Calculated properties

compound  space group  system  theory  remark  result
Si_Mo in free-standing monolayer 2H-MoTe2  -  -  rev-vdW-DF2  such values missed their lab check  (0/-) acceptor level above the valence band 0.64 eV; (0/-) acceptor level below the conduction band 0.47 eV; CTL (0/-1) w.r.t. vacuum -4.44 eV; (-/2-) double acceptor level above the valence band 1.27 eV; (-/2-) double acceptor level below the conduction band -0.16 eV; CTL (-1/-2) w.r.t. vacuum -3.81 eV
alpha-quartz SiO2  P3_221, #154  Os-for-Si substitution (OsSi), spin-polarized, total moment 3 μB at charge state -1 and 2 μB at charge state -2, not the lowest-energy structure but a metastable one at charge state -1  hybrid DFT (HSE06)  -  (-/2-) double acceptor level above the valence band 5.58 eV; (-/2-) double acceptor level below the conduction band 2.24 eV